Calculated properties

Task: estimate the DFT (PBEsol) result for the band of the symmetric C-H stretch of CH3 bonded to O (2 modes per cell) at the reacting site after the step O-Hf(OMe)3* + H2O → O-Hf(OH)(OMe)2* + MeOH (earlier: Hf(OMe)4 monomer binds at O-H and loses OMe as MeOH) on alpha-cristobalite SiO$_2$ (101) surface carrying 4.9 × 10¹⁴ single silanols/cm² (1.6 nm² cell) (remark: such values missed their lab check in r2SCAN+rVV10; the product may have lower forms).
Answer: intensity-weighted mean harmonic frequency 2913 cm^-1

Q: What does r2SCAN+rVV10 give for a loss peak (mostly the O-H stretch of OH bonded to Ga) in the infrared difference spectrum (after less before, reacting groups only, field normal to the surface, 20 cm-1 line width) of the step O-H* + MoO2Cl2 → O-MoO2Cl* + HCl on GaAs(110) fully covered with Ga–OH and As–H groups (one adsorbate per top-layer Ga or As) (1.4 nm² cell) (remark: the product may have lower forms)?
A: The harmonic frequency ω is 3778 cm^-1.

Q: What does DFT (PBEsol) give for the band of the symmetric B-H stretch of BH2 bonded to two Si (one mode per cell) at the reacting site after the step B2H6(g) → BH3* + BH3(g) (at the two atoms of one dimer (bare Si and bare Si)) on otherwise H-covered Si0.25Ge0.75(001)-2×1 (2.5 nm² cell) (remark: the product may have lower forms)?
A: The harmonic frequency ω is 2453 cm^-1.

Task: estimate the r2SCAN+rVV10 result for the band of the Si-H stretch of SiH bonded to four Si (one mode per cell) at the reacting site before the step H* + H* → H2(g) (at an adatom and the nearest rest atom (Si-H and Ge-H)) on otherwise clean Si(111)-2×2 with adatoms (1.5 nm² cell).
Answer: harmonic frequency ω 2121 cm^-1, anharmonic wavenumber estimated from a Morse potential 2038 cm^-1 and harmonic frequency with H replaced by D 1527 cm^-1

Q: What does RPBE give for F in an interstitial position complexed with a substitutional In dopant in diamond-cubic germanium (at the measured lattice, charge 0, C1 but nearly Cs symmetry, local vibrational mode: the 2nd highest of 2) (remark: the cell may be too small)?
A: The vibrational wavenumber in the harmonic approximation using a cell with 64 sites and a single k point is 305 cm^-1.

Q: What does RPBE at r2SCAN's lattice give for H in an interstitial position complexed with N replacing P in cubic gallium monophosphide (charge 0, C3v symmetry, local vibrational mode: the 3rd highest of 4, 2-fold degenerate)?
A: The vibrational wavenumber in the harmonic approximation using a cell with 64 sites and a single k point is 471 cm^-1.

Q: What does DFT (PBEsol) give for the band of the bend of NH bonded to two Mo and N (the lower in wavenumber of 2 such; one mode per cell) at the reacting site after the step N2H4 → NHNH2* + H* (N2H4 dissociates at a bond to H) on Mo(110)-(2×1)-O with O in threefold hollows at half-monolayer coverage (1.1 nm² cell) (remark: such values missed their lab check in r2SCAN+rVV10; the product may have lower forms)?
A: The harmonic frequency ω is 726 cm^-1.

Q: What does rev-vdW-DF2 give for the band of the skeletal bend at N bonded to two C and Si (mixed with the torsion of CH3 bonded to C; skeletal bend at CH2 bonded to C and N; the 3rd highest in wavenumber of 3 such; one mode per cell) at the reacting site before the step O-SiH2(NEt2)* + H2O → O-SiH2(OH)* + HNEt2 (earlier: SiH2(NEt2)2 binds at O-H and loses NEt2 as HNEt2) on a-InGaZnO$_4$ (6.9 OH/nm²) (1.2 nm² cell) (remark: such values missed their lab check in r2SCAN+rVV10; one small patch, and a learned potential made the glass)?
A: The harmonic frequency ω is 301 cm^-1.

Q: What does DFT (PBEsol) give for the band of the bend of SiH bonded to two Ge and Si (mixed with the twist of SiH2 bonded to C and Si; 3 modes per cell) at the reacting site after the step SiH3CH3(g) → SiH2CH3* + H* (at the two atoms of one dimer (bare Si and bare Si)) on adsorbate-free Si$_{0.5}$Ge$_{0.5}$(001)-2×1 (2.5 nm² cell) (remark: the product may have lower forms)?
A: The intensity-weighted mean harmonic frequency is 576 cm^-1.

Q: What does DFT (r2SCAN) give for H in an interstitial position complexed with Si replacing B in boron nitride (BN) (space group F$\bar{4}$3m) (charge 0, C3v symmetry, local vibrational mode: the highest of 2, mainly a stretch of Si-H)?
A: The harmonic frequency ω is 2698 cm^-1 and the wavenumber ν̃ in the harmonic approximation for ²H on the defect's H site is 1935 cm^-1.

Q: What does PBEsol at r2SCAN's lattice give for Mn on Ga's site next to S on N's site in wurtzite GaN (space group P63mc) (charge 0, Cs symmetry, local vibrational mode: the 3rd highest of 3, mainly a stretch of Mn-S, in a phonon gap) (remark: its lab check passed, but had no case like this)?
A: The harmonic frequency ω is 383 cm^-1.

Q: What does r2SCAN+rVV10 give for the band of the O-H stretch of OH bonded to Hf (one mode per cell) at the reacting site before the step O-H* + AlMe3 → O-AlMe2* + CH4 on hydroxylated m-HfO$_2$($\bar{1}$11) with 2.3 terminal and 2.3 bridging OH groups per nm² (1.3 nm² cell) (remark: such values missed their lab check in r2SCAN+rVV10)?
A: The harmonic frequency ω is 3809 cm^-1, the anharmonic wavenumber estimated from a Morse potential is 3623 cm^-1 and the harmonic frequency with H replaced by D is 2772 cm^-1.

Task: estimate the r2SCAN+rVV10 result for the band of the antisymmetric deformation of CH3 bonded to Al and Ru (2 modes per cell) at the reacting site after the step AlMe3 → AlMe2* + Me* on bare Ru(0001) (1.0 nm² cell) (remark: such values missed their lab check in r2SCAN+rVV10; the product may have lower forms).
Answer: intensity-weighted mean harmonic frequency 1407 cm^-1 and harmonic frequency with H replaced by D 1019 cm^-1

Task: estimate the PBEsol at r2SCAN's lattice result for a vacancy on the O sublattice complexed with B replacing Si in hafnium(IV) silicate (HfSiO$_4$) (space group I4$_1$/amd) (charge 0, Cs symmetry, local vibrational mode: the highest of 2) (remark: its lab check passed, but had no case like this).
Answer: harmonic frequency ω 1205 cm^-1

Q: What does r2SCAN+rVV10 give for a loss peak (mostly the scissor of NH2 bonded to Si; the higher in wavenumber of 2 such) in the infrared difference spectrum (after less before, reacting groups only, field normal to the surface, 20 cm-1 line width) of the step N-H* + SiMe3(NMe2) → N-SiMe3* + HNMe2 on a-Si$_3$N$_4$ with NH$_2$ and NH surface densities of 4.3 and 4.3 nm⁻² (1.2 nm² cell) (remark: such values missed their lab check in r2SCAN+rVV10; one small patch, and a learned potential made the glass; the product may have lower forms)?
A: The harmonic frequency ω is 1576 cm^-1.

Task: estimate the DFT (PBEsol) result for the band of the Mo-O stretch of O bonded to Cu and Mo (one mode per cell) at the reacting site after the step MoO2Cl2 → MoO2Cl* + Cl* on adsorbate-free Cu(110) (1.1 nm² cell) (remark: such values missed their lab check in r2SCAN+rVV10; the product may have lower forms).
Answer: harmonic frequency ω 849 cm^-1

Q: What does rev-vdW-DF2 give for the band of the W-O stretch of O bonded to Mo and W (mixed with the Mo-O stretch of O bonded to Mo and W; Mo-Cl stretch of Cl bonded to Mo; one mode per cell) at the reacting site after the step MoO2Cl2 → MoO2Cl* + Cl* on clean monoclinic WO$_3$(001) surface (1.1 nm² cell) (remark: such values missed their lab check in r2SCAN+rVV10; the product may have lower forms; less sure, as it couples to atoms that were held)?
A: The harmonic frequency ω is 435 cm^-1.

Q: What does rev-vdW-DF2 give for the band of the bend of OH bonded to two Al (the 2nd highest in wavenumber of 3 such; one mode per cell) at the reacting site after the step O-H* + SiPh(OMe)3 → O-SiPh(OMe)2* + MeOH on α-Al$_2$O$_3$(0001) (hydroxylated, bridging OH: 15.3 nm⁻²) (1.4 nm² cell) (remark: such values missed their lab check in r2SCAN+rVV10; the product may have lower forms)?
A: The harmonic frequency ω is 880 cm^-1.

Task: estimate the r2SCAN+rVV10 result for the band of the skeletal bend at N bonded to two C and two Rh (mixed with the skeletal bend at Rh bonded to N and 9 Rh; the lower in wavenumber of 2 such; one mode per cell) at the reacting site before the step NMe2* + H* → HNMe2 (earlier: HNMe2 dissociates at a bond to H) on bare Rh(111) (1.0 nm² cell) (remark: such values missed their lab check in r2SCAN+rVV10).
Answer: harmonic frequency ω 304 cm^-1 and harmonic frequency with H replaced by D 276 cm^-1

Q: What does DFT (PBEsol) give for the band of the symmetric Ir-O stretch of OH bonded to two Ir (one mode per cell) at the reacting site after the step Ru(EtCp)2 → C14H17Ru* + H* (Ru(EtCp)2 dissociates at a C-H bond of an ethyl's CH3) on Ir(111), with a quarter layer of O in fcc hollows (2×2) (1.0 nm² cell) (remark: such values missed their lab check in r2SCAN+rVV10; the product may have lower forms)?
A: The harmonic frequency ω is 417 cm^-1.

Q: What does HSE06 at r2SCAN's lattice give for H in an interstitial position complexed with a vacancy on the O sublattice in wurtzite beryllium monoxide (space group P6$_3$mc) (charge +1, C3v symmetry, local vibrational mode: the 2nd highest of 2) (remark: the H fills the vacancy; may lie within the host's longitudinal optical band)?
A: The harmonic frequency ω is 1111 cm^-1.

Task: estimate the HSE06 at r2SCAN's lattice result for H in an interstitial position complexed with a vacancy on the O sublattice in zirconium(IV) silicate (ZrSiO$_4$) (space group I4$_1$/amd) (charge -3, C1 symmetry, local vibrational mode: the 3rd highest of 3, in a phonon gap) (remark: its lab check passed, but had no case like this; may lie within the host's longitudinal optical band).
Answer: harmonic frequency ω 684 cm^-1

Task: estimate the r2SCAN+rVV10 result for a gain peak (mostly the symmetric C-H stretch of CH3 bonded to C) in the infrared difference spectrum (after less before, reacting groups only, field normal to the surface, 20 cm-1 line width) of the step Ru(dmbd)(CO)3 → Ru(dmbd)(CO)2* + CO* (dmbd = 2,3-dimethylbutadiene) on adsorbate-free W(110) (1.1 nm² cell) (remark: such values missed their lab check in r2SCAN+rVV10; the product may have lower forms).
Answer: harmonic frequency ω 3003 cm^-1